With HSE06 hybrid DFT, we obtain for the neutral Ti vacancy (V_Ti) in ordered Hf0.2Ti0.8C [I4/m] (40-atom cell, from the pure elements) (remark: doubtful: it includes the strain energy of another functional's geometry) a defect formation enthalpy ΔHf of 10.06 eV.

With r2SCAN meta-GGA, we obtain for neutral antisite Pt on the Ni sublattice (Pt_Ni) in MoPtPdNi [P4mm] (32-atom cell, from the pure elements) a defect formation enthalpy ΔHf of -0.42 eV.

Calculations on neutral antisite As on the P sublattice (As_P) in B2PAs [Cm] (under +1.2% of biaxial strain in the (10-10) plane ({211} on the underlying cubic axes), 36-atom cell, from the pure elements) with vdW-DF3-opt2 (remark: doubtful: it includes the strain energy of another functional's geometry) yield a defect formation enthalpy ΔHf of 0.72 eV.

With HSE06 hybrid DFT, we obtain for the neutral Ge vacancy (V_Ge) (next to 1 Si and 3 Sn) in Si3Ge2Sn [Pm] (24-atom cell, from the pure elements) (remark: doubtful: it includes the strain energy of another functional's geometry) a defect formation enthalpy ΔHf of 1.83 eV.

Calculations on the neutral Mg vacancy (V_Mg) in MgRh4Zn2In [P4/mmm] (32-atom cell, from the pure elements) with r2SCAN+D3(BJ)-ATM yield a defect formation enthalpy ΔHf of 3.43 eV.

Calculations on the neutral S self-interstitial (S_i) in Sc6Se5S [C2/m] (36-atom cell, from the pure elements) with DFT (PBEsol) yield a defect formation enthalpy ΔHf of 1.95 eV.

With PET-OMat-S+D3(BJ) (machine-learned potential), we obtain for the neutral Al vacancy (V_Al) (next to 4 P) in ordered AlP0.75As0.125Sb0.125 [Amm2] (32-atom cell, from the pure elements) a defect formation enthalpy ΔHf of 4.98 eV.

With r2SCAN meta-GGA, we obtain for neutral N in an interstitial position (N_i) in ZrFe12 [Immm] (26-atom cell, Fe-rich) a defect formation enthalpy ΔHf of -1.87 eV.

Calculations on the neutral Nb vacancy (V_Nb) (site 1 of 2) in Ta2Nb4C3N3 [P-3m1] (48-atom cell, from the pure elements) with MACE-MPA-0 (machine-learned potential) yield a defect formation enthalpy ΔHf of 2.51 eV.

With DFT (PBEsol), we obtain for neutral antisite Ru on the Sc sublattice (Ru_Sc) (site 3 of 3) in Sc5TiRu6 [Cmmm] (36-atom cell, from the pure elements) a defect formation enthalpy ΔHf of 1.31 eV.

Calculations on a neutral Al-on-Ru antisite in RuCuAl3 [I4mm] (25-atom cell, from the pure elements) with MS-B86bl (remark: doubtful: it includes the strain energy of another functional's geometry) yield a defect formation enthalpy ΔHf of 2.74 eV.

Calculations on a neutral Pt interstitial in Y2Pt4CuGe3 [P-4m2] (30-atom cell, from the pure elements) with DFT (PBEsol) yield a defect formation enthalpy ΔHf of 1.05 eV.

With HSE06 hybrid DFT, we obtain for the neutral Si self-interstitial (Si_i) in Si13C [Imm2] (28-atom cell, C-rich) (remark: doubtful: it includes the strain energy of another functional's geometry) a defect formation enthalpy ΔHf of 1.92 eV.

With r2SCAN meta-GGA, we obtain for a neutral Ge-on-C antisite in Ge5Si2C [Pm] (32-atom cell, from the pure elements) a defect formation enthalpy ΔHf of -2.36 eV.

Calculations on the neutral Se vacancy (V_Se) (site 1 of 4) in TaW2MoSe8 [P-6m2] (36-atom cell, from the pure elements) with rVV10 yield a defect formation enthalpy ΔHf of 2.91 eV.

With DFT (PBEsol), we obtain for a neutral Te vacancy (site 6 of 6) in MgCd4HgTe6 [Cm] (36-atom cell, from the pure elements) a defect formation enthalpy ΔHf of 1.98 eV.

Calculations on the neutral Si vacancy (V_Si) (site 7 of 8) in SnGe2Si4 [Imm2] (28-atom cell, from the pure elements) with HSE06 hybrid DFT (remark: doubtful: it includes the strain energy of another functional's geometry) yield a defect formation enthalpy ΔHf of 2.69 eV.

With PET-MAD-S 1.6+D3(BJ) (machine-learned potential), we obtain for the neutral P vacancy (V_P) in filled skutterudite ThRu4P12 (34-atom cell, from the pure elements) a defect formation enthalpy ΔHf of 3.27 eV.

With r2SCAN meta-GGA, we obtain for the neutral Cr vacancy (V_Cr) in CrHfCN [Cm] (32-atom cell, from the pure elements) a defect formation enthalpy ΔHf of 4.51 eV.

With r2SCAN meta-GGA, we obtain for the neutral As vacancy (V_As) (site 2 of 2) in ordered Ga0.2Al0.8P0.4As0.6 [I-4m2] (50-atom cell, from the pure elements) a defect formation enthalpy ΔHf of 4.36 eV.

With LAK, we obtain for a neutral H interstitial in MnB2TiO6 [R-3] (40-atom cell, from the pure elements) (remark: doubtful: it includes the strain energy of another functional's geometry) a defect formation enthalpy ΔHf of 1.53 eV.

Calculations on the neutral N self-interstitial (N_i) in SrMg2N2 [P4mm] (30-atom cell, from the pure elements) with MACE-MPA-0 (machine-learned potential) yield a defect formation enthalpy ΔHf of 0.08 eV.

Calculations on the neutral La vacancy (V_La) in La2Cu3PtGe4 [P-4m2] (30-atom cell, from the pure elements) with SG4 (remark: doubtful: it includes the strain energy of another functional's geometry) yield a defect formation enthalpy ΔHf of 5.15 eV.

Calculations on neutral B in an interstitial position (B_i) in ScHf2Al9 [P4/mmm] (24-atom cell, from the pure elements) with HSE06 hybrid DFT (remark: doubtful: it includes the strain energy of another functional's geometry) yield a defect formation enthalpy ΔHf of 1.41 eV.